Computed values

| formula | case | functional | remark | result |
|---|---|---|---|---|
| β-Si3N4(0001) with 6.0 NH2 and 6.0 NH per nm² | gain peak (mostly the antisymmetric deformation of CH3 bonded to N; the higher in wavenumber of 2 such) in the infrared difference spectrum (after less before, reacting groups only, field normal to the surface, 20 cm-1 line width) of the step N-H* + SiMe3(NMe2) → N-SiMe2(NMe2)* + CH4, 1.5 nm² cell | r²SCAN+rVV10 | not checked against measurements; the product may have lower forms | IR intensity increase ΔI per cell, as one line of the same peak height 12 km/mol |
| melt-quenched amorphous InGaZnO4 (quench rate 270 K/ps) | Ga atom (bonded to 4 O; 2.81 Å from the defect) at interstitial H (charge -1; as a hydroxyl; nearest metals In at 2.6 Å, In at 2.7 Å, Ga at 2.8 Å, In at 2.8 Å and In at 3.0 Å) | HSE06 on r²SCAN geometries | such values missed their lab check; a learned potential made the glass; metals trap two of the electrons, and in HSE06 such forms are almost never as stable as charge +1; includes a lasting rearrangement of the glass | ⁷¹Ga C_Q 18.4 MHz |
| the aqueous cleavage of the Si-O bond of Si(CH3)3-OSi(OH)3 (a cluster model of a silylated oxide or low-k film) by NH2OH (by its O) | 3 further explicit waters, etchant at 1 mol/L, direct path with no adduct | B3LYP-D4/C-PCM | this method missed its lab check; a lower path may exist | G(top) − G(bottom) at 25 °C for the two points that set the ωB97M-V barrier 125.0 kJ mol⁻¹ |
| polar orthorhombic (Pca21) HfO2 with Al on 6.25% of the cation sites and Ta on 6.25% of the cation sites | stress-free, one quasi-random Hf28Al2Ta2O64 cell, single domain, axis 1 the long one and 3 along the polarization as counted from fluorite | DFT (PBEsol) | not checked against measurements | elastic modulus C44 86 GPa; elastic modulus C55 79 GPa; elastic modulus C66 119 GPa |